Crystal & Space group & Case & Theory & Remark & Result \\
\hline
HfS6SnTa & P3m1, #156 & neutral V_S (site 5 of 6), 36-atom cell & rVV10 & - & DOS within ~0.4 eV of EF 0.234 states/eV per atom \\
LaMg5Y2 & Fmmm, #69 & - & MS-B86bl & - & DOS within ~0.4 eV of EF 0.746 states/eV per atom \\
PtTe & R-3m & Zr substituting for Pt, 1 in 14 & DFT (r2SCAN) & - & DOS within ~0.4 eV of EF 0.459 states/eV per atom \\
LaCo2BP & I4mm & Y substituting for La, 1 in 5 & MS-B86bl & - & DOS within ~0.4 eV of EF 0.530 states/eV per atom \\
CuGa3Ir4La2 & P-4m2, #115 & neutral Ga_Ir (site 1 of 3), 30-atom cell & vdW-DF & - & DOS within ~0.4 eV of EF 0.484 states/eV per atom \\
MoPt9In2 & P4/mmm & - & DFT-PBEsol & - & DOS within ~0.4 eV of EF 0.619 states/eV per atom \\
MgPdPt6 & Fm-3m, #225 & - & SG4 & - & DOS within ~0.4 eV of EF 1.003 states/eV per atom \\
Pt2Ta5Ti & P-4m2, #115 & neutral Ta_Ti, 32-atom cell & SCAN+rVV10 & - & DOS within ~0.4 eV of EF 0.813 states/eV per atom \\
HfPd12In3 & P4/mmm & - & r2SCAN+SOC & - & DOS within ~0.4 eV of EF 0.594 states/eV per atom \\
Co5Se8 & I-4m2, #119 & neutral V_Se (3-fold site), 26-atom cell & hybrid DFT (HSE06) & - & DOS within ~0.4 eV of EF 0.272 states/eV per atom \\
GaGe7Ti4 & C2, #5 & - & hybrid DFT (HSE06) & - & DOS within ~0.4 eV of EF 0.213 states/eV per atom \\
AlFeNiTi & F-43m, #216 & neutral Fe_Ti, 32-atom cell & MS-PBEl & - & DOS within ~0.4 eV of EF 0.416 states/eV per atom; electron spin polarization in an energy window around EF 58.41 %; total spin moment ms of the cell 11.99 Bohr magnetons; largest local spin magnetic moment μ_spin 2.772 Bohr magnetons \\
kotulskite (PdTe) & P63/mmc & - & DFT-PBEsol & - & DOS within ~0.4 eV of EF 0.490 states/eV per atom \\
Fe3Mn2Ni3Pt2 & P4mm, #99 & - & AM05 & not the ground state & DOS within ~0.4 eV of EF 1.045 states/eV per atom; electron spin polarization in an energy window around EF -47.07 %; largest local spin magnetic moment μ_spin 3.614 Bohr magnetons \\
Au4RuSc5 & P4/mmm, #123 & Lu_Sc (site 1 of 3), 10% Lu & DFT-PBEsol & - & DOS within ~0.4 eV of EF 0.709 states/eV per atom \\
Hf2MoRu & P4/mmm, #123 & - & DFT (r2SCAN) & - & DOS within ~0.4 eV of EF 0.849 states/eV per atom \\